Calculated properties

When Pd2Cd3HgAl2 (Pm, monoclinic) is calculated with r2SCAN (remark: doubtful: it includes the strain energy of another functional's geometry), the ΔH_mix relative to PdCd2Al (Pm) and PdHg2Al (Pm) is 9.976 meV atom⁻¹.